First-principles data

Compound; Space group; System; Theory; Remark; Result; expt.
Hg₂SO₄; P2/c; neutral Va(S) defect, 28-atom host supercell, chemical potentials taken from the elemental phases; r2SCAN+D3(BJ); -; formation enthalpy 9.10 eV; -
Al₂Ga₂N₂AsP; P2; -; r²SCAN; doubtful; density of states N(E) averaged over approximately E_F ± 0.4 eV 0.059 states/eV per atom; -
ordered In₀.₅GaAl₀.₅O₃; Cm; neutral Va(O) defect (next to 2 Ga and 1 In), 30-atom host supercell, chemical potentials taken from the elemental phases; PBEsol; -; formation enthalpy 3.01 eV; -
α-quartz SiO₂; -; (0001) facet, film thickness 7.4 Å; PBEsol; -; ionisation energy 8.45 eV; SiO2 (amorphous): ionisation energy = 9.4 eV